Computed values

| Crystal | System | Method | Remark | Result |
|---|---|---|---|---|
| V_O near an interface of HfO2/SiO2/Si(001) | 0.4 Å inside a-SiO2, from interface 3, the second interface of SiO2 with HfO2, site with 2 Hf + 1 Si neighbours | r2SCAN | one site in one model; one charge is only metastable; the same calculation in HSE06 missed its lab check | trap energy E_T − E_V for the +1/0 transition, referenced to the Si valence band -1.63 eV |
| an O vacancy with added 2 H near the interface of HfO2 on Si(001) | 1.1 Å into the amorphous HfO2 from interface 1, the upper (001) face of Si against HfO2 | TASK | one site in one model; one charge is only metastable; the same calculation in HSE06 missed its lab check | trap energy E_T − E_V for the +2/+1 transition, referenced to the Si valence band 1.74 eV; trap energy E_T − E_V for the +1/0 transition, referenced to the Si valence band -0.37 eV |
| ordinary bond between two Si atoms with extra Cl close to where SiO2 meets the (001) face of silicon (interface model 3) | d_int = 1.6 Å (in Si, from interface #1) | HSE06 | one site in one model; the passivant doesn't stay bonded at the defect; the defect moves or rebonds away from this site; its depth differs with its charge; this method missed its lab check | trap energy E_T − E_V for the +1/0 transition, referenced to the Si valence band 0.26 eV; trap energy E_T − E_V for the 0/-1 transition, referenced to the Si valence band 0.74 eV |
| silicon monovacancy near the interface of Si4O5N2 with the (001) face of silicon | depth 3.3 Å in Si (interface 2), site coordinated by 4 Si | TASK | one site in one model; includes a wider rearrangement of the stack; the carrier is trapped on other atoms nearby; its rebonding leaves an atom further out short of a bond; not converged with the cell's size; a broken-symmetry spin state; the same calculation in HSE06 missed its lab check | trap energy E_T − E_V for the +1/0 transition, referenced to the Si valence band 0.08 eV; trap energy E_T − E_V for the 0/-2 transition, referenced to the Si valence band 0.95 eV |